Computed values

Q: What does r2SCAN+rVV10 give for an S atom (in Cl3HSW; bonded to H and W) of the adsorbed product of the step O-WCl4* + H2S → O-WCl3(SH)* + HCl (earlier: WCl5 binds at O-H and loses Cl as HCl) on silanol-terminated SiO2 (α-cristobalite, (101) face) with 4.9 single ≡Si–OH sites per nm² (surface concentration Γ = 0.61 nm⁻²) (remark: the product may have lower forms)?
A: The bonded S–H distance is 1.35 Å, the bonded S–W distance is 2.28 Å and the z − z(top heavy atom of the adsorbate-free surface) is 2.5 Å.

Q: What does r2SCAN+rVV10 give for an S atom (in SH; bonded to H, and to Ti of the surface; accepting an H bond from O) of the adsorbed product of the step H2S → SH* + H* (H2S dissociates at a bond to H) on bare rutile TiO2(110) (coverage 0.87 per nm²) (remark: the product may have lower forms)?
A: The bonded S–H distance is 1.34 Å, the sulfur–titanium bond distance to the surface is 2.36 Å, the H-bond distance as acceptor, measured to the H on the donor O is 2.33 Å and the z − z(top heavy atom of the adsorbate-free surface) is 1.3 Å.